First-principles data

formula & space group & case & theory & remark & dipole moment per step-edge period μ_step (positive for a work function decrease) [D] \\
\hline
Ir & Fm-3m & surface step with line direction [001] on the (110) plane, no reconstruction, monolayer-high, from the (320) vicinal surface with 6.8 Å wide terraces & LDA on rescaled PBEsol geometries & rough, as it depends on the slab's thickness; such dipoles came out smaller than the few measured ones & 0.021 \\
Pt & Fm-3m & surface step with line direction [010] on the (100) plane, no reconstruction, monolayer-high, from the (501) vicinal surface with 9.8 Å wide terraces & RPBE on rescaled PBEsol geometries & such dipoles came out smaller than the few measured ones & 0.165 \\
Ni & Fm-3m & close-packed B-type step (triangular microfacet) on the (111) surface, no reconstruction, monolayer-high, from the (221) vicinal surface with 7.1 Å wide terraces & RPBE on rescaled PBEsol geometries & such dipoles came out smaller than the few measured ones & 0.151 \\
Rh & Fm-3m & surface step with line direction [001] on the (110) plane, no reconstruction, monolayer-high, from the (650) vicinal surface with 14.7 Å wide terraces & RPBE on rescaled PBEsol geometries & rough, as it depends on the slab's thickness; such dipoles came out smaller than the few measured ones & 0.009 \\